Computed values

Zn$_{0.63}$In$_{0.24}$Ga$_{0.13}$O$_{1.185}$ glass was studied in r2SCAN+rVV10 (remark: a learned potential made the glass), where its mean Born charge (Ga) equals 2.85 e, its mean Born charge (In) equals 3.18 e, its mean Born charge (O) equals -2.07 e and its mean Born charge (Zn) equals 2.10 e. The point defect Mg<sub>i</sub> in a-In–Ga–Zn–O (14.3 at.% In, 14.3 at.% Ga, 14.3 at.% Zn and 57.1 at.% O) (averaged over sites, E<sub>F</sub> − E<sub>v</sub> = 0, μ(Mg) = E(hcp Mg) per atom) was studied in r²SCAN (remark: the same calculation in HSE06 failed its lab check; a learned potential made the glass; only 1 of 6 sites gave a value), where its formation energy (charge 0) equals -2.12 eV. Al$_{0.94}$Zr$_{0.06}$O$_{1.27}$N$_{0.17}$ glass was studied in r2SCAN+rVV10 (remark: a learned potential made the glass; this method failed its lab check; its conductivities tend to be low), where its Allen-Feldman thermal conductivity at 300 K equals 1.44 W/(m K) and its thermal diffusivity at 300 K equals 0.590 mm²/s. Within r2SCAN+rVV10, Ga$_2$O$_3$-In$_2$O$_3$-SnO$_2$-ZnO glass (molar ratio 22.2:16.7:33.3:27.8) (remark: a learned potential made the glass; this method failed its lab check; its conductivities tend to be low) is found to have a Allen-Feldman thermal conductivity at 300 K of 0.796 W/(m K) and a thermal diffusivity at 300 K of 0.312 mm²/s. Within r2SCAN with HSE06's shift, amorphous Si63Mg21B16 oxynitride with 21% N (remark: a learned potential made the glass) is found to have a calculated Tauc gap of 5.701 eV and a refractive index at 633 nm of 1.642. SnO$_2$-ZnO-Ga$_2$O$_3$ glass (molar ratio 46.9:38.9:14.3) was studied in r²SCAN (remark: a learned potential made the glass), where its static dielectric constant equals 14.807. Te$_{46}$Se$_{29}$Ge$_{25}$ glass was studied in r2SCAN with HSE06's shift (remark: a learned potential made the glass; this method failed a lab check: Tauc gap, between like materials), where its calculated Tauc gap equals 0.718 eV. amorphous Sb36Ge28S19Te17 was studied in r2SCAN+rVV10 (remark: a learned potential made the glass; this method failed its lab check; its conductivities tend to be low), where its Allen-Feldman thermal conductivity (600 K) equals 0.166 W/(m K). Se$_{\mathrm{Zr}}$ in O$_{66.67}$Zr$_{33.33}$ glass (site-averaged) was studied in HSE06 (remark: this method missed its lab check; a learned potential made the glass), where its vertical level above valence band (charge -1 to 0) equals 1.23 eV and its vertical level below conduction band (charge -1 to 0) equals 3.98 eV. amorphous SiLaON (29.9 at.% Si, 8.4 at.% La, 40.1 at.% O and 21.6 at.% N) was studied in r2SCAN+rVV10 (remark: a learned potential made the glass), where its electronic dielectric constant equals 3.29 and its static dielectric constant equals 10.2. Within r2SCAN+rVV10, Y$_2$O$_3$-SiO$_2$-Al$_2$O$_3$ glass (molar ratio 29.3:49.6:21.1) (remark: a learned potential made the glass; this method failed its lab check; its conductivities tend to be low) is found to have a Allen-Feldman thermal conductivity (600 K) of 0.985 W/(m K). Within r2SCAN+rVV10, ZnO-Ga$_2$O$_3$-Al$_2$O$_3$ glass (molar ratio 70.1:18.8:11) (remark: a learned potential made the glass; this method failed its lab check; its conductivities tend to be low) is found to have a Allen-Feldman thermal conductivity (600 K) of 0.856 W/(m K). Within r2SCAN+rVV10, Al$_2$O$_3$-SiO$_2$-ZrO$_2$ glass (molar ratio 44.9:40.6:14.5) (remark: a learned potential made the glass) is found to have a harmonic heat capacity (500 K) of 0.908 J/(g K) and a harmonic heat capacity (600 K) of 0.959 J/(g K). Within r2SCAN+rVV10, Se$_{49}$Ga$_{30}$As$_{21}$ glass (remark: a learned potential made the glass; its conductivities tend to be high) is found to have a Cahill-Pohl minimum thermal conductivity at 300 K of 0.39 W/(m K), a Cahill-Pohl minimum thermal conductivity at high temperature of 0.40 W/(m K), a longitudinal speed of sound of 3.03 km/s and a transverse speed of sound of 1.71 km/s. Within a learned potential, Sr$_{0.48}$Si$_{0.47}$Ti$_{0.05}$O$_{0.98}$N$_{0.36}$ glass is found to have a density of 3.692 g/cm³, a number density of 66.382 atoms/nm³ and a mean coordination of the cations of 5.373. Within r2SCAN+rVV10, amorphous As18P9Se52Te21 (remark: a learned potential made the glass; this method failed its lab check; its conductivities tend to be low) is found to have a Allen-Feldman thermal conductivity (100 K) of 0.128 W/(m K), a Allen-Feldman thermal conductivity (150 K) of 0.134 W/(m K), a Allen-Feldman thermal conductivity (200 K) of 0.136 W/(m K), a Allen-Feldman thermal conductivity (250 K) of 0.137 W/(m K), a Allen-Feldman thermal conductivity (400 K) of 0.138 W/(m K) and a Allen-Feldman thermal conductivity (500 K) of 0.138 W/(m K). Within r2SCAN+rVV10, amorphous Sn38Zn34Ga28 oxide (remark: a learned potential made the glass) is found to have a Cahill-Pohl minimum thermal conductivity at 300 K of 0.99 W/(m K), a Cahill-Pohl minimum thermal conductivity at high temperature of 1.1 W/(m K), a longitudinal speed of sound of 5.24 km/s and a transverse speed of sound of 2.68 km/s. Within r2SCAN+rVV10, HfO$_2$-Al$_2$O$_3$ glass (molar ratio 85.7:14.3) (remark: a learned potential made the glass) is found to have a density of 8.169 g/cm³, a Young's modulus of 148.566 GPa, a mean coordination of the cations of 5.933, a mean bond length of 2.050 Å and a formation energy of -3.604 eV/atom. Within r2SCAN+rVV10, Si$_{0.54}$Ba$_{0.23}$Zr$_{0.23}$O$_{0.88}$N$_{0.59}$ glass (remark: a learned potential made the glass) is found to have a density of 4.164 g/cm³, a Young's modulus of 99.102 GPa, a mean coordination of the cations of 5.283, a mean bond length of 2.206 Å and a formation energy of -2.423 eV/atom. Within r²SCAN, Si$_{0.84}$Al$_{0.16}$O$_{1.65}$N$_{0.18}$ glass (remark: a learned potential made the glass) is found to have a static dielectric constant of 4.464. Within r2SCAN+rVV10, SnO$_2$-Ga$_2$O$_3$-Al$_2$O$_3$-ZnO glass (molar ratio 57.3:24.7:8.7:9.3) (remark: a learned potential made the glass) is found to have a harmonic heat capacity (100 K) of 0.177 J/(g K), a harmonic heat capacity (150 K) of 0.269 J/(g K), a harmonic heat capacity (200 K) of 0.342 J/(g K), a harmonic heat capacity (250 K) of 0.399 J/(g K), a harmonic heat capacity (300 K) of 0.441 J/(g K) and a harmonic heat capacity (400 K) of 0.496 J/(g K). Within r2SCAN+rVV10, amorphous Ge17S50Te33 (remark: a learned potential made the glass) is found to have a density of 3.85 g/cm³. La$_2$O$_3$-SiO$_2$ glass (molar ratio 43.9:56.1) was studied in r2SCAN+rVV10 (remark: a learned potential made the glass), where its harmonic heat capacity (100 K) equals 0.189 J/(g K), its harmonic heat capacity (150 K) equals 0.268 J/(g K), its harmonic heat capacity (200 K) equals 0.326 J/(g K), its harmonic heat capacity (250 K) equals 0.369 J/(g K), its harmonic heat capacity (300 K) equals 0.402 J/(g K) and its harmonic heat capacity (400 K) equals 0.448 J/(g K). Sb$_{\mathrm{Ga}}$ in Ga$_{40}$O$_{60}$ glass (site-averaged) was studied in HSE06 (remark: this method missed its lab check; a learned potential made the glass), where its vertical level above valence band (charge +1 to +2) equals 1.16 eV, its vertical level below conduction band (charge +1 to +2) equals 2.59 eV, its vertical level above valence band (charge +1 to 0) equals 3.71 eV, its vertical level below conduction band (charge +1 to 0) equals 0.04 eV, its vertical level above valence band (charge 0 to +1) equals 0.47 eV and its vertical level below conduction band (charge 0 to +1) equals 3.28 eV.